crystal & space group & system & theory & remark & result \\
\hline
PbNiPtCd & F-43m, cubic & - & DFT (r2SCAN) & - & electronic density of states near the Fermi level (within about 0.2 eV) 0.496 states/eV per atom; Fermi-surface average of vF 5.987 10⁵ m/s \\
CuRhTe4 & P2/m, monoclinic & - & BLYP & - & electronic density of states near the Fermi level (within about 0.2 eV) 0.360 states/eV per atom \\
L12 Pd3Ti & - & +3% uniaxial strain along [111], other dimensions held & DFT (r2SCAN) & doubtful: the average over energy may be far from the value at the Fermi level itself, and can even change the other way & electronic density of states near the Fermi level (within about 0.2 eV) 0.561 states/eV per atom; Fermi-surface average of vF 2.159 10⁵ m/s \\
NbCuNi6 & Cmmm & -3% biaxial strain in the (001) plane & DFT (LDA) & - & electronic density of states near the Fermi level (within about 0.2 eV) 0.947 states/eV per atom \\